{"formula": "Pb₂ZrS₅Se", "sg": "P3m1, No. 156", "xc": "HISS", "calculated band-gap energy [eV]": 0.74}
{"formula": "Al₃PdZr₂", "sg": "R3̄m, No. 166", "case": "ε_[11̄00] = +1.5%, uniaxial", "xc": "r2SCAN meta-GGA", "calculated band-gap energy [eV]": 0.00}
{"formula": "V2SiSb3", "sg": "P-4m2", "case": "on the lattice of Ti2SiSb3", "xc": "HSE06 hybrid DFT", "calculated band-gap energy [eV]": 0.00}
{"formula": "Sr₂NCl", "sg": "P6₃/mmc, No. 194", "case": "lattice fixed to that of Ca₂NCl", "xc": "GW (G₀W₀@PBE)", "calculated band-gap energy [eV]": 2.60}
{"formula": "Al₃Ti₂Hf₂", "sg": "P6/mmm, No. 191", "xc": "HSE06 hybrid DFT", "calculated band-gap energy [eV]": 0.00}
{"formula": "In₂ZnCu₂Se₅", "sg": "Cm, No. 8", "xc": "HSE06 hybrid DFT", "calculated band-gap energy [eV]": 0.77}
{"formula": "ordered NbW₀.₂₅Mo₀.₇₅", "sg": "P4/mmm, No. 123", "xc": "HISS", "calculated band-gap energy [eV]": 0.00}
{"formula": "LuLiSTe", "sg": "R-3m", "xc": "HSE06 hybrid DFT", "calculated band-gap energy [eV]": 2.74}